Simulation summary

ordered Zr₀.₅Ti₀.₅Si (space group Pmn2₁), neutral Nᵢ, 32-atom host supercell
functional: RPBE
density of states N(E) averaged over approximately EF ± 0.4 eV: 0.378 states/eV per atom

MoN (space group P3m1), neutral O interstitial, 36-atom cell
functional: DFT-PBEsol
density of states N(E) averaged over approximately EF ± 0.4 eV: 0.519 states/eV per atom

ordered Hf₀.₅Zr₀.₂₅Ti₀.₂₅N (space group P2/m), O(N) (next to 3 Hf, 2 Ti and 1 Zr), with 25% oxygen
functional: DFT-PBEsol
density of states N(E) averaged over approximately EF ± 0.4 eV: 0.355 states/eV per atom

zinc-blende indium bismuthide, Pb(In), sublattice concentration 1/16
functional: DFT-PBEsol
density of states N(E) averaged over approximately EF ± 0.4 eV: 0.174 states/eV per atom

TiPt₈ intermetallic (space group I4/mmm)
functional: DFT-r2SCAN
density of states N(E) averaged over approximately EF ± 0.4 eV: 0.824 states/eV per atom

Li₂PbIn intermetallic (space group P4/mmm), neutral v(Pb), 32-atom host supercell
functional: revPBE
density of states N(E) averaged over approximately EF ± 0.4 eV: 0.339 states/eV per atom

AgPt₃Au₂ intermetallic (space group C2), Li(Pt) (site 2 of 3), with 5.56% lithium
functional: DFT-r2SCAN
density of states N(E) averaged over approximately EF ± 0.4 eV: 0.678 states/eV per atom

HfTaSe4, Cl substituting for Se (next to 1 Hf and 2 Ta) in a sheet, under -3% of biaxial strain in its plane, 4.17% Cl
functional: DFT-r2SCAN
density of states N(E) averaged over approximately EF ± 0.4 eV: 0.237 states/eV per atom

Sn (space group P63/mmc), neutral Sn vacancy (site 1 of 2), 32-atom cell
functional: DFT-PBEsol
density of states N(E) averaged over approximately EF ± 0.4 eV: 0.321 states/eV per atom

Pt2Al3 (space group P-3m1), neutral Pt vacancy, 45-atom cell
functional: DFT-PBE
density of states N(E) averaged over approximately EF ± 0.4 eV: 0.216 states/eV per atom

epsilon-Cu3Sn (space group Pmmn)
functional: rSCAN
density of states N(E) averaged over approximately EF ± 0.4 eV: 0.254 states/eV per atom

VCa₃CAs₂ (space group P-6m2), Ta(V), sublattice concentration 1/4
functional: DFT-PBE
density of states N(E) averaged over approximately EF ± 0.4 eV: 0.631 states/eV per atom
spin polarization ratio near the Fermi energy: 15.41 %
total spin moment ms of the cell: 7.192 Bohr magnetons
largest local magnetic moment (spin contribution): 2.430 Bohr magnetons

A15 niobium-tin, As(Sn), sublattice concentration 1/8
functional: DFT-r2SCAN
density of states N(E) averaged over approximately EF ± 0.4 eV: 1.034 states/eV per atom

SnNb₃Se₅S₃, two-dimensional crystal
functional: WC
density of states N(E) averaged over approximately EF ± 0.4 eV: 0.485 states/eV per atom

ordered Hf₀.₂₅Zr₀.₂₅Ti₀.₅Si (space group Pm)
functional: PBE+SOC
density of states N(E) averaged over approximately EF ± 0.4 eV: 0.373 states/eV per atom

Hf2TiSe4Te2 (space group P3m1)
functional: r2SCAN+D3(BJ)
remark: doubtful
density of states N(E) averaged over approximately EF ± 0.4 eV: 0.176 states/eV per atom

ordered In₀.₅Ga₀.₂₅Al₀.₂₅Sb₀.₇₅As₀.₂₅ (space group Cm)
functional: DFT-PBE
density of states N(E) averaged over approximately EF ± 0.4 eV: 0.073 states/eV per atom
enthalpy of mixing ΔH_mix from the R3m end members In₂GaAlSb₄ and In₂GaAlAs₄: 31.43 meV/atom

ordered Ta₀.₇₅Nb₀.₂₅S₂ (space group Pmm2), neutral v(Ta) (site 3 of 3), 24-atom host supercell
functional: optB88-vdW
remark: doubtful
density of states N(E) averaged over approximately EF ± 0.4 eV: 0.610 states/eV per atom

PdInSn intermetallic (space group P3m1), neutral Sn(In), 27-atom host supercell
functional: WC
density of states N(E) averaged over approximately EF ± 0.4 eV: 0.391 states/eV per atom

titanium vanadium germanide (TiVGe₄) (space group F222)
functional: DFT-r2SCAN
density of states N(E) averaged over approximately EF ± 0.4 eV: 0.414 states/eV per atom

NiIrCoRuSi₈ (space group Pmm2)
functional: DFT-PBE
density of states N(E) averaged over approximately EF ± 0.4 eV: 0.357 states/eV per atom

KNaPb₇ intermetallic (space group P3m1)
functional: DFT-PBE
density of states N(E) averaged over approximately EF ± 0.4 eV: 0.526 states/eV per atom
maximum phonon frequency at Γ (simulation cell): 95.79 1/cm

TaNBr (space group P3m1)
functional: DFT-PBE
density of states N(E) averaged over approximately EF ± 0.4 eV: 0.425 states/eV per atom

AgAl intermetallic (space group P3m1), Au(Ag) (site 1 of 4), sublattice concentration 1/16
functional: DFT-PBEsol
density of states N(E) averaged over approximately EF ± 0.4 eV: 0.324 states/eV per atom